Y11Ir4Tl9 in Cmmm was studied in r2SCAN, where its shear modulus equals 32 GPa and its tensile modulus equals 83 GPa.

Within r2SCAN, orthorhombic SrNiIn4 in Pmma is found to have a net magnetization of 0.0 μB/atom.

a hexagonal Ti5CuBi3(10-10) slab in P63/mcm was studied in r²SCAN+rVV10, where its surface energy σ equals 1.2 J/m2.

cubic GeSi53 in F-43m was studied in HSE06, where its computed bandgap equals 1.1 eV.

Within r2SCAN, monoclinic YFe10Si2 in C2/m is found to have a formation energy from the elements of -0.2 eV atom⁻¹.

Within r2SCAN, orthorhombic CrCoP in Pnma (remark: the magnetic order is undecided) is found to have a net magnetization of 0.5 μB/atom.

The (11-1) surface of Ni3RhSi4 in Pm (no spin) was studied in r2SCAN, where its surface energy σ equals 1.8 J/m2.

Within r2SCAN, monoclinic Pb2Zr3S8 in C2/m is found to have a net magnetization of 0.0 μB/atom.

Within r²SCAN+rVV10, orthorhombic Y2CuSi in Amm2 is found to have a volume per atom of 22 Å³ per atom.

Within r²SCAN+rVV10, monoclinic K2AuI in P21/m is found to have a bulk modulus K of 17 GPa.

monoclinic Al4(P2S6)3 in C2 was studied in HSE06+D3, where its computed bandgap equals 3.2 eV.

monoclinic InSbSe in Pm was studied in r2SCAN, where its volume per atom equals 35 Å³ per atom.